Computed values

## monoclinic LiGa₂TaN₄ in Pc
r2SCAN, for one domain at 0 K results
absolute c-axis piezoelectric strain coefficient d33: 5.8 pC/N